Simulation summary

r²SCAN gives cleavage through a sheet of Mn on Mo sites in the (100) plane of Mo (Im-3m) (2.52 Mn per nm² or 1 per 4 primitive cells of the plane, neutral cell, cut between atomic planes 1.58 Å apart) (remark: not checked against measurements; r2SCAN probably overstates the clean faces' magnetism) a change in rigid work of separation per Mn atom relative to the pure crystal of -1.68 eV, an ideal cleavage strength (rigid separation) of 40.2 GPa and a relative change in cohesive strength (peak traction) vs. the pure crystal of -6.3 %.